First-principles data

baddeleyite (zirconia), (Al_Zr–F_O) defect complex, charge +1, spin 1/2, on the O site with 3 Zr at a mean 2.09 Å, about C1 symmetry, nucleus: O with 1 Al at 1.93 Å and 3 Zr at 2.24 to 2.77 Å, 2.38 Å from the atom with the most spin; r2SCAN on HSE06 geometries (remark: a lower, rearranged state exists; in a test radical the isotropic part was over 25% off the all-electron value); ¹⁷O isotropic hyperfine coupling constant: -42.3 MHz; ¹⁷O anisotropic hfi parameter (A∥ − a)/2: -35.0 MHz
alpha-alumina in R3̄c, (Ca_Al–F_O) defect complex, charge +1, spin 1/2, about C1 symmetry, nucleus: O with 4 Al at 1.87 to 2.17 Å and 1 O at 2.12 Å, with the most spin; PBEsol on HSE06 geometries; ¹⁷O isotropic hyperfine coupling constant: -35.5 MHz; ¹⁷O anisotropic hfi parameter (A∥ − a)/2: -62.4 MHz; eQV_zz/h at the ¹⁷O nucleus: -5.95 MHz; ∫(ρ↑ − ρ↓) dV over the atom's Voronoi cell: 0.388 electrons
alpha-quartz GeO2 in P3121, Hf on Ge's site next to N on O's site, charge +1, spin 1, about C1 symmetry, nucleus: O with 1 Ge at 1.73 Å and 1 Hf at 1.92 Å, 2.82 Å from the atom with the most spin; r2SCAN on HSE06 geometries (remark: in a test radical the isotropic part was over 25% off the all-electron value); ¹⁷O isotropic hyperfine coupling constant: -5.62 MHz; ¹⁷O anisotropic hfi parameter (A∥ − a)/2: -2.49 MHz
HfZrO4 in Pc, Sr on Hf's site next to Sr on Hf's site, polar orthorhombic phase, Hf and Zr in alternate (001) planes, charge -1, spin 1/2, about C1 symmetry, nucleus: O with 1 O at 2.06 Å, 2 Hf at 2.16 to 2.28 Å and 2 Zr at 2.16 to 2.38 Å, 2.06 Å from the atom with the most spin; r2SCAN on HSE06 geometries (remark: this charge is never the stable one; in a test radical the isotropic part was over 25% off the all-electron value); ¹⁷O isotropic hyperfine coupling constant: -91.1 MHz; ¹⁷O anisotropic hfi parameter (A∥ − a)/2: -59.8 MHz
monoclinic hafnium oxide in P2₁/c, (Sc_Hf–W_Hf) defect complex, charge 0, spin 1/2, about C1 symmetry, nucleus: O with 1 W at 2.13 Å and 3 Hf at 2.17 to 2.28 Å, 2.13 Å from the atom with the most spin; r2SCAN on HSE06 geometries (remark: in a test radical the isotropic part was over 25% off the all-electron value); ¹⁷O isotropic hyperfine coupling constant: -5.18 MHz; ¹⁷O anisotropic hfi parameter (A∥ − a)/2: -5.17 MHz
alpha-quartz silica, (Ge_Si–Cuᵢ) defect complex, charge +2, spin 1/2, about C1 symmetry, nucleus: O with 1 Si at 1.68 Å, 1 Ge at 1.78 Å and 1 Cu at 2.16 Å, 2.16 Å from the atom with the most spin; HSE06; ¹⁷O isotropic hyperfine coupling constant: -29.0 MHz; ¹⁷O anisotropic hfi parameter (A∥ − a)/2: -7.81 MHz; ∫(ρ↑ − ρ↓) dV over the atom's Voronoi cell: 0.040 electrons; PAW-sphere s spin population of the atom: 0.004 electrons; p-projected spin magnetization within the atom's PAW sphere: 0.035 electrons
bixbyite In2O3 in Ia-3, Al on In's site next to Al on In's site, charge +1, spin 1/2, on the In site with 6 O at a mean 2.18 Å and the In site with 6 O at a mean 2.19 Å, about C1 symmetry, nucleus: O with 1 Al at 1.88 Å and 2 In at 2.32 to 2.34 Å, with the most spin; DD-PBE0 on HSE06 geometries; ¹⁷O isotropic hyperfine coupling constant: -38.9 MHz; ¹⁷O anisotropic hfi parameter (A∥ − a)/2: -110 MHz; eQV_zz/h at the ¹⁷O nucleus: -12.1 MHz; ∫(ρ↑ − ρ↓) dV over the atom's Voronoi cell: 0.713 electrons
monoclinic gallium oxide, (Ca_Ga–V_Ga) defect complex, charge -1, spin 1/2, on the Ga site with 4 O at a mean 1.84 Å and the Ga site with 6 O at a mean 2.00 Å, about C1 symmetry, nucleus: O with 1 O at 1.30 Å and 1 Ga at 1.97 Å, 1.3 Å from the atom with the most spin; DD-PBE0 on HSE06 geometries; ¹⁷O isotropic hyperfine coupling constant: -45.7 MHz; ¹⁷O anisotropic hfi parameter (A∥ − a)/2: -82.8 MHz; eQV_zz/h at the ¹⁷O nucleus: -13.8 MHz; ∫(ρ↑ − ρ↓) dV over the atom's Voronoi cell: 0.468 electrons
hafnon (hafnium silicate), (Si_Hf–Y_Hf) defect complex, charge -2, spin 1/2, about C1 symmetry, nucleus: O with 2 Si at 1.65 to 1.70 Å and 1 Y at 2.39 Å, 1.7 Å from the atom with the most spin; PBEsol on HSE06 geometries; ¹⁷O isotropic hyperfine coupling constant: -64.5 MHz; ¹⁷O anisotropic hfi parameter (A∥ − a)/2: -6.99 MHz; eQV_zz/h at the ¹⁷O nucleus: -5.43 MHz; ∫(ρ↑ − ρ↓) dV over the atom's Voronoi cell: 0.045 electrons
orthorhombic disilicon dinitride oxide in Cmc2₁, (B_Si–O_N) defect complex, charge +1, spin 1/2, about C1 symmetry, nucleus: O with 1 B at 1.35 Å and 1 Si at 1.66 Å, 2.47 Å from the atom with the most spin; r2SCAN on HSE06 geometries (remark: in a test radical the isotropic part was over 25% off the all-electron value); ¹⁷O isotropic hyperfine coupling constant: -9.03 MHz; ¹⁷O anisotropic hfi parameter (A∥ − a)/2: -6.69 MHz
cubic yttrium oxide in Ia3̄, (Si_Y–V_O) defect complex, charge 0, spin 1/2, on the Y site with 6 O at a mean 2.28 Å, about C1 symmetry, nucleus: O with 3 Y at 2.17 to 2.20 Å, 3.36 Å from the atom with the most spin; r2SCAN on HSE06 geometries (remark: this charge is never the stable one; in a test radical the isotropic part was over 25% off the all-electron value); ¹⁷O isotropic hyperfine coupling constant: -7.52 MHz; ¹⁷O anisotropic hfi parameter (A∥ − a)/2: -1.81 MHz